First-principles data

## amorphous InGaZnO4 quenched at 3 K/ps, O atom (bonded to 1 In, 1 Ga and 2 Zn at 1.92 to 2.17 Å), sample 1, generated by quenching, no defect introduced
HSE06 on r²SCAN geometries results
remark: such values missed their lab check; a learned potential made the glass
¹⁷O quadrupole coupling C_Q (eQV_zz/h): 1.97 MHz